Crystal, System, Method, Remark, Result
(101) surface of α-cristobalite SiO2 bearing 2.4 trimethylsiloxy and 2.4 OH groups per square nanometer, "C atom (in C3H9Si; bonded to 3 H and Si; one of 3 alike) of the adsorbed product of the step O-H* + SiMe3(NMe2) → O-SiMe3* + HNMe2, coverage 0.61 per nm²", HSE06 ΔSCF on r2SCAN+rVV10 geometries, "its lab check passed, but had no case like this; one of several forms of this termination; the product may have lower forms", "core-level C 1s binding energy (from the vacuum level of the adsorbate-free surface, calibrated to one measured line) 288.84 eV"
bare amorphous InGaZnO4, "C atom (in C5H5Mg; bonded to H, 2 C and Mg; one of 3 alike) of reacted MgCp2 (split into C5H5Mg (on O and Zn) and C5H5 (on In)), coverage 0.86 per nm²", r2SCAN ΔSCF on r2SCAN+rVV10 geometries, "its lab check passed, but had no case like this; one small patch, and a learned potential made the glass; other products may be lower", "core-level C 1s binding energy (from the vacuum level of the adsorbate-free surface, calibrated to one measured line) 290.10 eV"
gaseous aminotrimethylsilane (SiMe3(NH2)), "C atom (bonded to 3 H and Si; one of 3 alike), isolated molecule", RPBE ΔSCF on r2SCAN+rVV10 geometries, -, "core-level C 1s binding energy (from the vacuum level, calibrated to one measured line) 289.73 eV; core-level C 1s binding-energy shift (relative to C bonded to 4 H in gaseous CH4) -1.11 eV"
non-crystalline Al2O3 carrying 7.2 OH per nm² of surface, "C atom (bonded to H and 2 C; one of 4 alike) of intact adsorbed benzotriazole, coverage 0.90 per nm²", HSE06 ΔSCF on r2SCAN+rVV10 geometries, "its lab check passed, but had no case like this; one small patch, and a learned potential made the glass; the surface is metastable, as it has a lower form", "core-level C 1s binding energy (from the vacuum level of the adsorbate-free surface, calibrated to one measured line) 290.67 eV"
bare TiN(100) surface, "C atom (bonded to 3 H and Si; one of 2 alike) of intact adsorbed SiMe2(NMe2)2, coverage 0.86 per nm²", RPBE ΔSCF on r2SCAN+rVV10 geometries, "its lab check passed, but had no case like this; the hole is probably overscreened in this small cell", "core-level C 1s binding energy (from the Fermi level, calibrated to one measured line) 285.80 eV"
(0001) face of ruthenium with 25% of its hcp hollows filled by oxygen in a 2×2 superstructure, "C atom (in C9H9O3Ru; bonded to 2 H, C and Ru; C-C 1.42 Å, C-Ru 2.25 Å) of the adsorbed product of the step Ru(dmbd)(CO)3 → C9H9O3Ru* + H* (Ru(dmbd)(CO)3 dissociates at a C-H bond of one of the diene's methyls; dmbd = 2,3-dimethylbutadiene), coverage 0.99 per nm²", PBEsol ΔSCF on r2SCAN+rVV10 geometries, "its lab check passed, but had no case like this; the product may have lower forms", "core-level C 1s binding energy (from the Fermi level, calibrated to one measured line) 284.46 eV"
"p(2×1)-O/Mo(110) (0.5 ML, threefold hollow)", "C atom (bonded to H and 2 C, and to 2 Mo of the surface) of intact adsorbed MgCp2, coverage 0.89 per nm²", r2SCAN ΔSCF on r2SCAN+rVV10 geometries, "its lab check passed, but had no case like this; partly dissociated, with a bond stretched by over 18%", "core-level C 1s binding energy (from the Fermi level, calibrated to one measured line) 284.08 eV"
"Si(100)-(2×1) with two H atoms per dimer, one at each end", "C atom (in C4H10AlO; bonded to 3 H and C; one of 2 alike) of the adsorbed product of the step Si-H* + AlMe2(OiPr) → Si-AlMe(OiPr)* + CH4, coverage 0.85 per nm²", PBEsol ΔSCF on r2SCAN+rVV10 geometries, "its lab check passed, but had no case like this; the product may have lower forms", "core-level C 1s binding energy (from the vacuum level of the adsorbate-free surface, calibrated to one measured line) 289.30 eV"
clean Cu(111), "C atom (in CH3In; bonded to 3 H and In) of reacted InMe3 (split into CH3In (on Cu) and 2 × CH3 (on Cu)), coverage 1.14 per nm²", r2SCAN ΔSCF on r2SCAN+rVV10 geometries, "its lab check passed, but had no case like this; other products may be lower; the hole is probably overscreened in this small cell; a charge-transfer final state, so the main line may lie higher", "core-level C 1s binding energy (from the Fermi level, calibrated to one measured line) 283.92 eV"
bare RuAl(110) surface, "C atom (bonded to H, 2 C and Ru; one of 4 alike) of intact adsorbed (benzene)(1,3-cyclohexadiene)ruthenium, coverage 1.00 per nm²", RPBE ΔSCF on r2SCAN+rVV10 geometries, "its lab check passed, but had no case like this; partly dissociated, with a bond stretched by over 18%; at best metastable, as a reacted form is lower", "core-level C 1s binding energy (from the Fermi level, calibrated to one measured line) 284.35 eV"
pristine monoclinic HfO2(-111), "C atom (bonded to 3 H and N, and to Hf of the surface) of intact adsorbed HfCp(NMe2)3, coverage 0.76 per nm²", PBEsol ΔSCF on r2SCAN+rVV10 geometries, "its lab check passed, but had no case like this", "core-level C 1s binding energy (from the vacuum level of the adsorbate-free surface, calibrated to one measured line) 290.87 eV"
bare β-Si3N4(0001), "C atom (in C3H9Si; bonded to 3 H and Si; C-Si 1.86 Å) of the adsorbed product of the step SiMe3(NMe2) → SiMe3* + NMe2*, coverage 0.67 per nm²", r2SCAN ΔSCF on r2SCAN+rVV10 geometries, "its lab check passed, but had no case like this; the surface is metastable, as it has a lower form; the product may have lower forms", "core-level C 1s binding energy (from the vacuum level of the adsorbate-free surface, calibrated to one measured line) 289.20 eV"
"Si0.5Ge0.5(100)-(2×1), with one H on each dimer atom", "C atom (in C3H9Si; bonded to 3 H and Si; one of 3 alike) of the adsorbed product of the step Si-H* + SiMe3(NMe2) → Si-SiMe3* + HNMe2, coverage 0.82 per nm²", PBEsol ΔSCF on r2SCAN+rVV10 geometries, "its lab check passed, but had no case like this; one random arrangement of the alloy; the product may have lower forms", "core-level C 1s binding energy (from the vacuum level of the adsorbate-free surface, calibrated to one measured line) 288.76 eV"
clean Rh(111), "C atom (bonded to H, 2 C and Co; one of 5 alike) of intact adsorbed CoCp(CO)2, coverage 1.01 per nm²", PBEsol ΔSCF on r2SCAN+rVV10 geometries, "its lab check passed, but had no case like this; at best metastable, as a reacted form is lower", "core-level C 1s binding energy (from the Fermi level, calibrated to one measured line) 284.20 eV"
hydroxyl-covered monoclinic ZrO2(-111) with a bridging OH density of 4.5 × 10¹⁴ cm⁻², "C atom (in C9H17N2O3Zr; bonded to H, 2 C and Zr; C-C 1.39 to 1.41 Å, C-Zr 2.55 Å) of the adsorbed product of the step O-Zr(C5H5)(NMe2)2* + O3 → O-Zr(NMe2)2(C5H5O3)* (earlier: ZrCp(NMe2)3 binds at O-H and loses NMe2 as HNMe2), coverage 0.75 per nm²", HSE06 ΔSCF on r2SCAN+rVV10 geometries, "its lab check passed, but had no case like this; the product may have lower forms", "core-level C 1s binding energy (from the vacuum level of the adsorbate-free surface, calibrated to one measured line) 289.94 eV"